ZnCuMo2O8 [P-1] by MS0 (remark: doubtful: it includes the strain energy of another functional's geometry) -> heat of formation -1.72 eV per atom
Ga2TeSe, sheet by r2SCAN -> ionization potential 5.70 eV